Calculated properties

a learned potential gives glassy Se70.5Sb12S10.5Si7 a mass density ρm of 4.053 g/cm^3 and a total atom concentration of 32.285 atoms/nm³.
r2SCAN with HSE06's shift predicts that glassy Te70Si22As8 (remark: a learned potential made the glass) has a real part of the refractive index at 1550 nm of 3.727.
hybrid DFT (HSE06) gives glassy SrO-SiO2-Al2O3-Y2O3 (molar ratio 54.3:30.1:11.6:4) (remark: a learned potential made the glass) a calculated bandgap energy with band tails included of 4.990 eV.
r2SCAN+rVV10 gives glassy Al2O3-Nb2O5 (molar ratio 73:27) (remark: a learned potential made the glass) a material density of 3.795 g/cm^3, a Young's modulus of 137.138 GPa, an average cation CN of 4.963, an average bond length d_avg of 1.869 Å and a formation energy E_f of -3.089 eV atom⁻¹.